DFT results

| Crystal | Method | Remark | Segregation energy referenced to the identical defect in bulk CuAl<sub>2</sub> (negative values favor segregation) [eV] |
|---|---|---|---|
| diffusion of the Al vacancy along the (112)[1-10] symmetric tilt grain boundary in θ-CuAl2 | DFT (PBEsol) | not checked against measurements | -1.42 |